DFT results

compound  theory  remark  relative energy E_rel (reference: Pca21 structure) [meV atom⁻¹]
tetragonal HfO2  revPBE  -  30.40
anatase-type ZrO2  PBE  doubtful: it includes the strain energy of another functional's geometry  -20.63